Computed values

MnS (P42/mnm), at 7.5 GPa by r2SCAN → hole mass (harmonic mean over directions) 0.867 m_e, largest spin moment on one atom 3.669 μB; vs lab value: MnS (α, Fm-3m) at ambient pressure: ordered moment = 5 μB (for Mn, low temperature, neutron diffraction)
monoclinic HfPbSiO5 (C2/c) by PBEsol → hole mass (harmonic mean over directions) 1.185 m_e
Hf2RuNiBi2 (I-42d) by HLE17 (remark: doubtful: the gap is so narrow that the bands may be inverted) → hole mass (harmonic mean over directions) 0.345 m_e
rhombohedral TiNiLa2O6 (R-3) by r2SCAN (remark: not the ground state; doubtful) → hole mass (harmonic mean over directions) 0.895 m_e
orthorhombic AtBr2F (Cmc21) by rVV10 → hole mass (harmonic mean over directions) 1.549 m_e, shear modulus (Hill average) 7.35 GPa, Young's modulus (Hill average) 19.45 GPa, Poisson's ratio (Hill average) 0.323
hexagonal ordered NaSe0.5S0.5 (P63mc) by LDA (remark: doubtful) → hole mass (harmonic mean over directions) 0.578 m_e
Xe (P63/mmc) by r2SCAN+rVV10 → hole mass (harmonic mean over directions) 1.465 m_e
monoclinic C4Se6 (P21/c) by r2SCAN+D3(BJ) → hole mass (harmonic mean over directions) 1.249 m_e
beta-acetonitrile (C2H3N), at 2 GPa by PBEsol+D3 → hole mass (harmonic mean over directions) 1.628 m_e
rhombohedral AgSr2O2I (R-3m) by SCAN → hole mass (harmonic mean over directions) 0.729 m_e, median energy of the optical transitions 7.217 eV
monoclinic Si3C4 (C2/m), +3% shear strain between [100] and [010] by GFN1-xTB (tight binding) → hole mass (harmonic mean over directions) 0.590 m_e, energy relative to the unstrained cell 4.767 meV/atom, shear stress 4.805 GPa
C22H12S4 (P-1), at 4 GPa by MS0 (remark: doubtful) → hole mass (harmonic mean over directions) 3.166 m_e